DFT results

According to PBE, α-CsPbI3 (Pm-3m) (at 3 GPa) has a computed smallest direct gap of 0.992 eV.